{"formula": "fergusonite lanthanum niobate", "case": "Mo_{La}, 1/4 substitution", "xc": "HSE06", "remark": "doubtful: differences from other cells or methods may come from unequal k-meshes, smearings or other settings", "largest spin moment on one atom [μB]": 1.920}
{"formula": "KFeMo2O8", "sg": "P-3m1, No. 164", "xc": "r2SCAN+rVV10", "largest spin moment on one atom [μB]": 4.068}
{"formula": "Mo2VSe6", "sg": "Cm, No. 8", "case": "isolated sheet, layer count 1", "xc": "rVV10", "largest spin moment on one atom [μB]": 0.670}
{"formula": "Ba2LaRuO6", "sg": "P-1, No. 2", "case": "Rb_{Ba}, 1/6 substitution", "xc": "PBEsol", "remark": "not the ground state; doubtful: differences from other cells or methods may come from unequal k-meshes, smearings or other settings", "largest spin moment on one atom [μB]": 1.473}
{"formula": "Li4NpO5", "sg": "I4/m, No. 87", "xc": "EV93", "largest spin moment on one atom [μB]": 1.189}
{"formula": "La2HfO5", "sg": "C2/c, No. 15", "case": "Hf_{i} (q = 0), 48-atom host supercell", "xc": "HSE06", "remark": "doubtful: two programs disagree under PBEsol", "largest spin moment on one atom [μB]": 0.425}
{"formula": "BaSrLaFeO6", "sg": "F-43m, No. 216", "xc": "WC", "remark": "not the ground state", "largest spin moment on one atom [μB]": 2.421}
{"formula": "Pb2RuBiO6", "case": "(001) thin film, thickness ≈ 8 Å, indices referred to the ordered cell, Sr substituted for the outermost Pb", "xc": "LDA", "largest spin moment on one atom [μB]": 1.637}
{"formula": "Rb2K4SbBi", "sg": "P-6m2, No. 187", "case": "Sr_{Rb} (next to 3 Bi and 6 K), dopant: Sr, 12.5%", "xc": "HSE06", "largest spin moment on one atom [μB]": 0.012}
{"formula": "langasite-type Ba3Fe3Si2TaO14", "xc": "BEEF-vdW", "remark": "not the ground state", "largest spin moment on one atom [μB]": 3.921}
{"formula": "CaMnF6", "sg": "C2/m, No. 12", "case": "(010) facet, 8.6 Å thick", "xc": "r2SCAN", "largest spin moment on one atom [μB]": 2.549}
{"formula": "NaMn3O6", "sg": "C2/m", "xc": "r2SCAN", "largest spin moment on one atom [μB]": 2.549}
{"formula": "rhombohedral BiFeO3", "sg": "R3c", "xc": "MS-PBEl", "largest spin moment on one atom [μB]": 3.920, "measured": "ordered moment 3.7 μB (perovskite, for Fe, neutron diffraction)"}
{"formula": "BaSr2Mn2Si4O14", "sg": "C2, No. 5", "xc": "PBEsol", "largest spin moment on one atom [μB]": 3.290}
{"formula": "Mn2TiSe4", "sg": "P1", "xc": "HSE06", "largest spin moment on one atom [μB]": 4.545}
{"formula": "Na3Bi", "sg": "P-3c1", "case": "Si substituting for Bi, 1 in 6", "xc": "r2SCAN+D3(BJ)-ATM", "remark": "doubtful: differences from other cells or methods may come from unequal k-meshes, smearings or other settings", "largest spin moment on one atom [μB]": 0.404}